compound	symmetry	system	functional	optical transition energy (median) [eV]
orthorhombic bismuth vanadium tetraoxide	Cmcm	-	DD-r²SCANH	7.862
cubic Fr2KGaCl6	Fm-3m	-	AK13	12.92
tetragonal Ba2CuInO3S	P4/nmm	under +1.5% shear between [110] and [001]	HSE06	7.787
rhombohedral AuVO3	R-3	-	r²SCAN	2.935